Calculated properties

Sc₃InN₄ (C2/m), ordered C2/m structure with 42% unlike-atom pairs by DFT (r2SCAN) -> energy per atom referenced to the C2/m-ordered phase with 46% unlike pairs -6.714 meV atom⁻¹